Simulation summary

DFT-PBEsol run on Sn3STe2 (space group P-3m1) finished: bulk modulus = 51 GPa
DFT-PBEsol run on zincblende aluminum monophosphide finished: a-axis lattice constant = 5.471 angstrom, ρ = 2.351 g/cm^3, mean NN distance = 2.369 angstrom, shortest interatomic distance = 2.369 angstrom [experiment: a = 5.451 Å (cubic), density = 2.4 g/cm³ (cubic, 300 K)]